Calculated properties

- Cd<sub>3</sub>HgZn<sub>2</sub>Te<sub>6</sub> (P3m1): BLYP hole mass (harmonic mean over directions) 0.135 m_e
- K<sub>6</sub>ZnSe<sub>4</sub> (P6<sub>3</sub>mc), at p = 0.5 GPa: DFT-r2SCAN hole mass (harmonic mean over directions) 1.156 m_e
- Ba<sub>3</sub>SrTa<sub>2</sub>O<sub>9</sub> (P-3m1), ε<sub>biax</sub> = -2% in the (11-20) plane: DFT-PBEsol hole mass (harmonic mean over directions) 1.528 m_e, energy relative to the unstrained cell 8.020 meV/atom, mean in-plane stress, positive in tension -4.167 GPa
- Zr2Se3S, sheet: DFT-PBEsol hole mass (harmonic mean over directions) 0.173 m_e
- Li<sub>12</sub>Ga<sub>4</sub>SO<sub>11</sub> (Amm2): PBE+U (remark: doubtful) hole mass (harmonic mean over directions) 1.931 m_e
- ScInGa2O6 (P3m1): DFT-PBE (remark: doubtful) hole mass (harmonic mean over directions) 0.758 m_e
- SrMgOS (R3m): DFT-PBEsol hole mass (harmonic mean over directions) 0.613 m_e
- GeSi2N4 (P21/m), at 10 GPa: vdW-DF-C09 hole mass (harmonic mean over directions) 1.049 m_e
- LiGaC (F-43m): DFT-PBEsol hole mass (harmonic mean over directions) 0.262 m_e, shear modulus (Hill average) 122.4 GPa, Young's modulus (Hill average) 279.9 GPa, elastic constant C11 331.3 GPa, elastic constant C12 30.43 GPa, elastic constant C44 106.7 GPa
- Cu<sub>2</sub>PbO<sub>2</sub> (C2/c), -2.25% biaxial (001) strain at constant perpendicular cell length: revPBE+D3(BJ) (remark: doubtful) hole mass (harmonic mean over directions) 1.737 m_e
- Li<sub>2</sub>Nb<sub>4</sub>O<sub>11</sub> (C2/m): DFT-PBEsol (remark: doubtful) hole mass (harmonic mean over directions) 2.429 m_e
- ordered In<sub>0.125</sub>Al<sub>0.875</sub>P<sub>0.625</sub>As<sub>0.375</sub> (Cm), fixed InGa<sub>7</sub>P<sub>5</sub>As<sub>3</sub> cell: vdW-DF-C09 hole mass (harmonic mean over directions) 0.301 m_e
- ordered MoS<sub>1.5</sub>Se<sub>0.5</sub> (P3m1), sheared by +1.2% between the [11-20] and [0001] axes: PBE+D3(BJ) hole mass (harmonic mean over directions) 0.783 m_e, energy relative to the unstrained cell 0.174 meV/atom, shear stress 0.260 GPa
- h-boron nitride, -1% uniaxial deformation along [1-100]: rev-vdW-DF2 (remark: doubtful) hole mass (harmonic mean over directions) 0.951 m_e
- ordered MoS<sub>0.5</sub>SeTe<sub>0.5</sub> (Cm), +2.4% [001] uniaxial strain, lateral dimensions fixed: r2SCAN+D3(BJ) hole mass (harmonic mean over directions) 0.968 m_e, energy relative to the unstrained cell 6.189 meV/atom, uniaxial stress, positive in tension 4.028 GPa
- NbVO<sub>5</sub> (Cm), sheared by +4.5% between the [010] and [100] axes: DFT-r2SCAN (remark: doubtful) hole mass (harmonic mean over directions) 2.000 m_e